Calculated properties

Task: estimate the HSE06 result for ordered LaSn1.5Si0.5Sb (space group Fmmm) (remark: doubtful: the cell and its end members may not have kept one structure).
Answer: LaSn2Sb–LaSi2Sb mixing energy (P4/mmm endmembers as reference) 28.40 meV per atom